Simulation summary

Q: What does DFT-r2SCAN give for carbon on the oxygen site (CO) in amorphous Nb<sub>2</sub>O<sub>5</sub> (average over sites) (remark: the same calculation in HSE06 failed its lab check; a learned potential made the glass)?
A: The transition level ε(+2/+1) measured from the VBM is 2.69 eV, the transition level ε(+1/0) measured from the VBM is 2.33 eV, the transition level ε(0/−1) measured from the VBM is 3.15 eV, the transition level ε(−1/−2) measured from the VBM is 2.72 eV, the transition level ε(+2/0) measured from the VBM is 2.51 eV and the transition level ε(0/−2) measured from the VBM is 2.94 eV.

Q: What does DFT-r2SCAN give for interstitial Cl in amorphous ZrO2 (mean over sites) (remark: the same calculation in HSE06 failed its lab check; a learned potential made the glass)?
A: The transition level ε(+1/0) measured from the VBM is 1.21 eV, the transition level ε(0/−1) measured from the VBM is 0.64 eV and the transition level ε(+1/−1) measured from the VBM is 0.92 eV.

Q: What does DFT-r2SCAN give for Sn on Al's site in amorphous AlN (mean over sites) (remark: the same calculation in HSE06 failed its lab check in oxides; a learned potential made the glass)?
A: The transition level ε(+1/0) measured from the VBM is 1.65 eV, the transition level ε(0/−1) measured from the VBM is 1.39 eV and the transition level ε(+1/−1) measured from the VBM is 1.52 eV.

Task: estimate the DFT-r2SCAN result for palladium on the tantalum site (PdTa) in amorphous Ta<sub>2</sub>O<sub>5</sub> (average over sites) (remark: the same calculation in HSE06 failed its lab check; a learned potential made the glass).
Answer: transition level ε(0/−1) measured from the VBM 0.74 eV, transition level ε(−1/−2) measured from the VBM 1.48 eV, transition level ε(−2/−3) measured from the VBM 1.82 eV, transition level ε(−3/−4) measured from the VBM 3.39 eV, transition level ε(0/−2) measured from the VBM 1.11 eV and transition level ε(−1/−3) measured from the VBM 1.65 eV

Q: What does DFT-r2SCAN give for yttrium on the silicon site (YSi) in amorphous SiO<sub>2</sub> (average over sites) (remark: the same calculation in HSE06 failed its lab check; a learned potential made the glass)?
A: The transition level ε(0/−1) measured from the VBM is 1.72 eV.

Task: estimate the DFT-HSE06 result for selenium on the oxygen site (SeO) in amorphous HfO<sub>2</sub> (average over sites) (remark: this method failed its lab check; a learned potential made the glass).
Answer: transition level ε(+2/+1) measured from the VBM 3.09 eV, transition level ε(+2/+1) measured down from the CBM 2.53 eV, transition level ε(+1/0) measured from the VBM 1.90 eV, transition level ε(+1/0) measured down from the CBM 3.72 eV, transition level ε(0/−1) measured from the VBM 4.98 eV and transition level ε(0/−1) measured down from the CBM 0.64 eV